Within HSE, KSbZn (P-6m2) is found to have a computed E_g of 1.19 eV.
Within r²SCAN, BNNi (R3m) is found to have a computed E_g of 0.00 eV.
CaF6Ge (Fm-3m) was studied in HSE, where its computed E_g equals 8.82 eV.
Within HSE, F5H4K (C2/m) is found to have a computed E_g of 9.44 eV.
Within HSE, calcium yttrium aluminate (I4mm) is found to have a computed E_g of 5.20 eV.
KNbO2 (P63/mmc) was studied in HSE, where its computed E_g equals 1.88 eV.
Within r²SCAN, potassium tetrafluorocuprate(II) (P21/c) is found to have a computed E_g of 2.36 eV.
Within HSE, Mg2Sb2Zn (P3m1) is found to have a computed E_g of 0.27 eV.